Task: estimate the r²SCAN result for PdBaGe (P2₁3, cubic).
Answer: G 21.5 GPa, Young's modulus E 57.7 GPa, Poisson's ratio (μ) 0.35, ρ_calc 6.66 g/cm3, hydrostatic bulk modulus 62.3 GPa and universal elastic anisotropy index 0.23

Q: What does r²SCAN give for AuHo (Pm-3m, cubic)?
A: The G is 36.1 GPa, the Young's modulus E is 96.6 GPa, the Poisson's ratio (μ) is 0.34, the ρ_calc is 13.4 g/cm3, the hydrostatic bulk modulus is 101 GPa and the universal elastic anisotropy index is 0.01.

Task: estimate the r²SCAN result for Al₆Cu₃Fe (P3m1, trigonal).
Answer: G 83.0 GPa, Young's modulus E 201 GPa, Poisson's ratio (μ) 0.21, ρ_calc 4.72 g/cm3, hydrostatic bulk modulus 116 GPa and universal elastic anisotropy index 0.18

Q: What does r²SCAN give for ZnNiZr₂ (P4/mmm, tetragonal)?
A: The G is 39.4 GPa, the Young's modulus E is 107 GPa, the Poisson's ratio (μ) is 0.35, the ρ_calc is 7.31 g/cm3, the hydrostatic bulk modulus is 121 GPa and the universal elastic anisotropy index is 0.32.

Task: estimate the r²SCAN result for Ti₃ZrAs₄ (P3m1, trigonal).
Answer: G 76.6 GPa, Young's modulus E 191 GPa, Poisson's ratio (μ) 0.25, ρ_calc 6.14 g/cm3, hydrostatic bulk modulus 126 GPa and universal elastic anisotropy index 0.67

Q: What does r2SCAN+rVV10 give for C₁₁H₂₃FeN₂SSi₂ (P-1, triclinic)?
A: The G is 5.0 GPa, the Young's modulus E is 12.7 GPa, the Poisson's ratio (μ) is 0.28, the ρ_calc is 1.41 g/cm3, the hydrostatic bulk modulus is 9.5 GPa and the universal elastic anisotropy index is 2.9.

Task: estimate the r²SCAN result for CaZrTeO6 (P312).
Answer: G 49.9 GPa, Young's modulus E 129 GPa, Poisson's ratio (μ) 0.29, ρ_calc 4.78 g/cm3, hydrostatic bulk modulus 90.6 GPa and universal elastic anisotropy index 0.78

Q: What does r²SCAN give for LaMgCuGe2 (I-4m2)?
A: The G is 43.2 GPa, the Young's modulus E is 110 GPa, the Poisson's ratio (μ) is 0.27, the ρ_calc is 6.17 g/cm3, the hydrostatic bulk modulus is 78.2 GPa and the universal elastic anisotropy index is 0.11.

Q: What does r²SCAN give for Nd12Re5C15 (P-62m)?
A: The G is 64.8 GPa, the Young's modulus E is 165 GPa, the Poisson's ratio (μ) is 0.27, the ρ_calc is 8.41 g/cm3, the hydrostatic bulk modulus is 121 GPa and the universal elastic anisotropy index is 0.65.

Task: estimate the r2SCAN+rVV10 result for CsAgBr2 (Cmcm).
Answer: G 8.2 GPa, Young's modulus E 22.0 GPa, Poisson's ratio (μ) 0.34, ρ_calc 5.04 g/cm3, hydrostatic bulk modulus 22.2 GPa and universal elastic anisotropy index 0.51

Task: estimate the r²SCAN result for Pt₂PdCa₄ (R-3m, rhombohedral).
Answer: G 25.9 GPa, Young's modulus E 67.4 GPa, Poisson's ratio (μ) 0.30, ρ_calc 6.52 g/cm3, hydrostatic bulk modulus 56.8 GPa and universal elastic anisotropy index 0.26

Q: What does r²SCAN give for MgPd2Al9 (I41/amd)?
A: The G is 34.3 GPa, the Young's modulus E is 92.0 GPa, the Poisson's ratio (μ) is 0.34, the ρ_calc is 3.96 g/cm3, the hydrostatic bulk modulus is 96.2 GPa and the universal elastic anisotropy index is 0.08.